DFT results

With r2SCAN+U, we obtain for Li2NiPdO4 in P2/m a largest atomic moment of 1.68 μB, a magnetisation of 0.00 T and a lead of parallel spins over the best other order of -4 meV per magnetic atom.
Calculations on KBa2SrTi2Ta2O12 in P63/mmc with r²SCAN yield a largest atomic moment of 0.28 μB, a magnetisation of 0.00 T and a lead of parallel spins over the best other order of -7 meV per magnetic atom.